First-principles data

- Ba2Ti6O13 (space group C2/m), vacancy-mediated barium self-diffusion, ion charge: 2, path: the easiest: HSE06 on a learned potential's paths barrier height for migration 2.91 eV